Computed values

Task: estimate the a learned potential, on a structure that the potential relaxed and DFT didn't result for CoPd5AlS2 (I-4m2).
Answer: volume by a learned potential, on a structure that it relaxed and DFT didn't 14.96 Å³ per atom, formation energy by a learned potential, on a structure that it relaxed and DFT didn't -0.469 eV per atom and energy above rivals by a learned potential, on a structure that it relaxed and DFT didn't 65 meV per atom

Task: estimate the a learned potential, on a structure that the potential relaxed and DFT didn't result for Y2WO6 (P212121).
Answer: volume by a learned potential, on a structure that it relaxed and DFT didn't 12.82 Å³ per atom, formation energy by a learned potential, on a structure that it relaxed and DFT didn't -3.333 eV per atom and energy above rivals by a learned potential, on a structure that it relaxed and DFT didn't 21 meV per atom
When Y2WO6 (P2/c) is measured, the formation enthalpy is -2929 kJ/mol.

Task: estimate the a learned potential, on a structure that the potential relaxed and DFT didn't result for Sr3As2 (R-3c).
Answer: volume by a learned potential, on a structure that it relaxed and DFT didn't 36.45 Å³ per atom, formation energy by a learned potential, on a structure that it relaxed and DFT didn't -1.248 eV per atom and energy above rivals by a learned potential, on a structure that it relaxed and DFT didn't 53 meV per atom
In experiments on Sr3As2 (phase not stated), the formation enthalpy is -147.3 kcal/mol (298 K).

Q: What does a learned potential, on a structure that the potential relaxed and DFT didn't give for LiInSnGe (Imma)?
A: The volume by a learned potential, on a structure that it relaxed and DFT didn't is 24.22 Å³ per atom, the formation energy by a learned potential, on a structure that it relaxed and DFT didn't is -0.106 eV per atom and the energy above rivals by a learned potential, on a structure that it relaxed and DFT didn't is 108 meV per atom.

Task: estimate the a learned potential, on a structure that the potential relaxed and DFT didn't result for BeInAlSiS6 (P31).
Answer: volume by a learned potential, on a structure that it relaxed and DFT didn't 20.19 Å³ per atom, formation energy by a learned potential, on a structure that it relaxed and DFT didn't -0.973 eV per atom and energy above rivals by a learned potential, on a structure that it relaxed and DFT didn't 47 meV per atom

Q: What does a learned potential, on a structure that the potential relaxed and DFT didn't give for IrPdInSb (Pmc21)?
A: The volume by a learned potential, on a structure that it relaxed and DFT didn't is 18.67 Å³ per atom, the formation energy by a learned potential, on a structure that it relaxed and DFT didn't is -0.377 eV per atom and the energy above rivals by a learned potential, on a structure that it relaxed and DFT didn't is 108 meV per atom.

Q: What does a learned potential, on a structure that the potential relaxed and DFT didn't give for VCo2B8 (P-3m1)?
A: The volume by a learned potential, on a structure that it relaxed and DFT didn't is 7.81 Å³ per atom, the formation energy by a learned potential, on a structure that it relaxed and DFT didn't is -0.031 eV per atom and the energy above rivals by a learned potential, on a structure that it relaxed and DFT didn't is 301 meV per atom.

Q: What does a learned potential, on a structure that the potential relaxed and DFT didn't give for HfIrCu (Pnma)?
A: The volume by a learned potential, on a structure that it relaxed and DFT didn't is 16.07 Å³ per atom, the formation energy by a learned potential, on a structure that it relaxed and DFT didn't is -0.522 eV per atom and the energy above rivals by a learned potential, on a structure that it relaxed and DFT didn't is 136 meV per atom.

Q: What does a learned potential, on a structure that the potential relaxed and DFT didn't give for RuWO6 (P2)?
A: The volume by a learned potential, on a structure that it relaxed and DFT didn't is 12.05 Å³ per atom, the formation energy by a learned potential, on a structure that it relaxed and DFT didn't is -1.422 eV per atom and the energy above rivals by a learned potential, on a structure that it relaxed and DFT didn't is 97 meV per atom.

Q: What does a learned potential, on a structure that the potential relaxed and DFT didn't give for Sc2FeBe5B2 (P4/mbm)?
A: The volume by a learned potential, on a structure that it relaxed and DFT didn't is 10.77 Å³ per atom, the formation energy by a learned potential, on a structure that it relaxed and DFT didn't is -0.057 eV per atom and the energy above rivals by a learned potential, on a structure that it relaxed and DFT didn't is 350 meV per atom.

Q: What does a learned potential, on a structure that the potential relaxed and DFT didn't give for Zr2Co2NiCuAl2 (P-4m2)?
A: The volume by a learned potential, on a structure that it relaxed and DFT didn't is 14.20 Å³ per atom, the formation energy by a learned potential, on a structure that it relaxed and DFT didn't is -0.488 eV per atom and the energy above rivals by a learned potential, on a structure that it relaxed and DFT didn't is 23 meV per atom.

Task: estimate the a learned potential, on a structure that the potential relaxed and DFT didn't result for InWO4 (P-1).
Answer: volume by a learned potential, on a structure that it relaxed and DFT didn't 11.75 Å³ per atom, formation energy by a learned potential, on a structure that it relaxed and DFT didn't -2.027 eV per atom and energy above rivals by a learned potential, on a structure that it relaxed and DFT didn't 29 meV per atom

Q: What does a learned potential, on a structure that the potential relaxed and DFT didn't give for TiP3N6 (C2/c)?
A: The volume by a learned potential, on a structure that it relaxed and DFT didn't is 10.41 Å³ per atom, the formation energy by a learned potential, on a structure that it relaxed and DFT didn't is -0.539 eV per atom and the energy above rivals by a learned potential, on a structure that it relaxed and DFT didn't is 78 meV per atom.

Q: What does a learned potential, on a structure that the potential relaxed and DFT didn't give for LaSbO4 (P21/c)?
A: The volume by a learned potential, on a structure that it relaxed and DFT didn't is 13.47 Å³ per atom, the formation energy by a learned potential, on a structure that it relaxed and DFT didn't is -2.678 eV per atom and the energy above rivals by a learned potential, on a structure that it relaxed and DFT didn't is -43 meV per atom.

Q: What does a learned potential, on a structure that the potential relaxed and DFT didn't give for La2CoSb3 (P-1)?
A: The volume by a learned potential, on a structure that it relaxed and DFT didn't is 27.58 Å³ per atom, the formation energy by a learned potential, on a structure that it relaxed and DFT didn't is -0.927 eV per atom and the energy above rivals by a learned potential, on a structure that it relaxed and DFT didn't is 99 meV per atom.

Task: estimate the a learned potential, on a structure that the potential relaxed and DFT didn't result for Sc2FeRh4AlB2 (P4/mbm).
Answer: volume by a learned potential, on a structure that it relaxed and DFT didn't 12.48 Å³ per atom, formation energy by a learned potential, on a structure that it relaxed and DFT didn't -0.901 eV per atom and energy above rivals by a learned potential, on a structure that it relaxed and DFT didn't -3 meV per atom

Task: estimate the a learned potential, on a structure that the potential relaxed and DFT didn't result for BaBi3 (C2/m).
Answer: volume by a learned potential, on a structure that it relaxed and DFT didn't 36.50 Å³ per atom, formation energy by a learned potential, on a structure that it relaxed and DFT didn't -0.579 eV per atom and energy above rivals by a learned potential, on a structure that it relaxed and DFT didn't 21 meV per atom

Q: What does a learned potential, on a structure that the potential relaxed and DFT didn't give for SrTa2H7 (Fd-3m)?
A: The volume by a learned potential, on a structure that it relaxed and DFT didn't is 9.10 Å³ per atom, the formation energy by a learned potential, on a structure that it relaxed and DFT didn't is -0.315 eV per atom and the energy above rivals by a learned potential, on a structure that it relaxed and DFT didn't is 10 meV per atom.

Task: estimate the a learned potential, on a structure that the potential relaxed and DFT didn't result for CsLiC2 (P42/mmc).
Answer: volume by a learned potential, on a structure that it relaxed and DFT didn't 29.03 Å³ per atom, formation energy by a learned potential, on a structure that it relaxed and DFT didn't 0.084 eV per atom and energy above rivals by a learned potential, on a structure that it relaxed and DFT didn't 173 meV per atom

Task: estimate the a learned potential, on a structure that the potential relaxed and DFT didn't result for SrHf2O5 (P21/c).
Answer: volume by a learned potential, on a structure that it relaxed and DFT didn't 11.50 Å³ per atom, formation energy by a learned potential, on a structure that it relaxed and DFT didn't -3.721 eV per atom and energy above rivals by a learned potential, on a structure that it relaxed and DFT didn't 89 meV per atom

Task: estimate the a learned potential, on a structure that the potential relaxed and DFT didn't result for Al4Si4C7 (R-3m).
Answer: volume by a learned potential, on a structure that it relaxed and DFT didn't 10.78 Å³ per atom, formation energy by a learned potential, on a structure that it relaxed and DFT didn't -0.246 eV per atom and energy above rivals by a learned potential, on a structure that it relaxed and DFT didn't 76 meV per atom

Task: estimate the a learned potential, on a structure that the potential relaxed and DFT didn't result for Ba3H5 (Pbam).
Answer: volume by a learned potential, on a structure that it relaxed and DFT didn't 19.41 Å³ per atom, formation energy by a learned potential, on a structure that it relaxed and DFT didn't -0.520 eV per atom and energy above rivals by a learned potential, on a structure that it relaxed and DFT didn't 59 meV per atom

Q: What does a learned potential, on a structure that the potential relaxed and DFT didn't give for CoMnSe3 (Pmn21)?
A: The volume by a learned potential, on a structure that it relaxed and DFT didn't is 18.52 Å³ per atom, the formation energy by a learned potential, on a structure that it relaxed and DFT didn't is -0.580 eV per atom and the energy above rivals by a learned potential, on a structure that it relaxed and DFT didn't is 48 meV per atom.

Task: estimate the a learned potential, on a structure that the potential relaxed and DFT didn't result for CuHgO2 (P21/c).
Answer: volume by a learned potential, on a structure that it relaxed and DFT didn't 12.58 Å³ per atom, formation energy by a learned potential, on a structure that it relaxed and DFT didn't -0.571 eV per atom and energy above rivals by a learned potential, on a structure that it relaxed and DFT didn't 37 meV per atom